Formula & Symmetry & Functional & Excess enthalpy over a mechanical mixture of Cmc21 In2AlN3 and Cmc21 In2AlAs3 [meV/atom] \\
\hline
In2AlAsN2 & Cm & GGA-PBE & 170.2 \\